strontium zinc molybdenum fluoride SrZnMoF₇ (P2₁/c); hybrid DFT (HSE06); calculated lowest direct bandgap: 4.31 eV
ThRhCd₂ intermetallic (Cmcm), (001)-oriented surface; DFT (r2SCAN); work function Φ: 3.55 eV
Zn2Ni3O8 (C2/m); r²SCAN+U; E_f: -1.04 eV/atom
calcium hafnium oxide Ca₂Hf₇O₁₆ (R3̄); Boltzmann equation in r²SCAN; proportion of κ_L due to wave-like phonon tunnelling at 300 K (Boltzmann equation, r2SCAN): 13.30 %; κ_L anisotropy (max/min) at 300 K from the r²SCAN phonon BTE: 1.01; minimum over directions of the r2SCAN lattice thermal conductivity (LTC) at 300 K: 4.74 W/(m K); average relative linewidth ⟨Γ/ω⟩ at 300 K from the r2SCAN phonon Boltzmann equation: 2.67 %; BTE-calculated mean phonon thermal conductivity κ_ph at 300 K using the r²SCAN functional: 4.75 W/(m K)